Simulation summary

Q: What does rev-vdW-DF2 give for Ir(CH$_{2}$CHCH$_{2}$)(CO)(a) → Ir(CH$_{2}$CHCH$_{2}$)(a) + CO(a) on the iridium (111) surface?
A: The Ir–C distance in the transition state, breaking bond is 2.68 Å, the rigid-slab imaginary frequency at the first-order saddle point, given as a positive number is 64 cm⁻¹, the net charge on the adsorbate at the saddle point (Bader partitioning) is 0.05 e and the zero-point vibrational energy correction to the forward reaction barrier is -0.01 eV.